Computed values

| Formula | Space group | Functional | Result |
|---|---|---|---|
| Ge2NbTi2Zr | I4mm, No. 107 | DFT (PBEsol) | near-Fermi-level density of states (DOS, window half-width ≈ 0.4 eV) 0.723 states/eV per atom; highest Gamma-point phonon wavenumber of the calculated cell 351.4 1/cm; formation energy referenced to the I4/mmm phases of NbTiGe and ZrTiGe -5.582 meV/atom |
| Nb2W | P-3m1 | DFT (r2SCAN) | near-Fermi-level density of states (DOS, window half-width ≈ 0.4 eV) 0.919 states/eV per atom; highest Gamma-point phonon wavenumber of the calculated cell 253.0 1/cm |